Computed values

crystal; system; theory; remark; breaking C–C bond length in the transition state [angstrom]; magnitude of the imaginary vibrational wavenumber at the saddle point, slab kept rigid [1/cm]; net atomic Bader charges summed over the adsorbate in the transition state [e]; E_ZPE(TS) − E_ZPE(IS) [eV]
CH₂CC* dissociation into CH₂C* and C* on Ru(0001); -; rev-vdW-DF2; -; 2.02; 395; -0.88; -0.04
breakdown of CCHCHCHCCHCHC* into CCHCHCHC* and CHCHC* on an Rh(111) surface carrying a preadsorbed I layer of 3.0 atoms per nm²; A = 1.01 nm²; rev-vdW-DF2; -; 1.98; 377; -0.88; -0.08
the reaction C2* → 2 C* on Co/Si-terminated CoSi(100) precovered with 15.4 Si per nm²; 1.17 nm² cell; rev-vdW-DF2; "the surface itself rearranges; the layer rearranges into a higher form than its reference, and a lower one may exist"; 2.18; 210; -4.13; -0.04
the reaction CH3C(CH)O* → CH3CO* + CH* on W(110); -; rev-vdW-DF2; -; 1.93; 357; -1.63; -0.05